Calculated properties

Task: estimate the PBE+D3(BJ) result for ReMo2WS8 (space group P-6m2) (+2.4% biaxial strain in the (0001) plane).
Answer: volume per atom 17.8 A^3/atom

Q: What does PBE give for Al2CS (space group R3m) (remark: without LO-TO splitting)?
A: The highest phonon wavenumber at q = 0 (without LO–TO splitting) is 719 1/cm.